Calculated properties

formula	space group	case	functional	result
TaAs	P6̄m2	+3% (0001) biaxial strain	PET-MAD-S 1.6 (machine-learned potential)	total energy per atom referenced to zero strain 23.44 meV/atom; average in-plane normal stress (+ tensile, − compressive) 7.338 GPa
InCoO₂	P4₁2₁2	-	PBE+U	largest atomic spin magnetic moment 2.640 μB
14H-SiC	P3m1	uniaxial ε_[112̄0] = +1.6%, ε⊥ = 0	Tersoff (force field)	total energy per atom referenced to zero strain 4.130 meV/atom; tension-positive uniaxial stress 8.118 GPa
InAlO₃	R32	[0001] axis strained uniaxially by +1.5%	SevenNet-0 (machine-learned potential)	total energy per atom referenced to zero strain 1.577 meV/atom; tension-positive uniaxial stress 3.106 GPa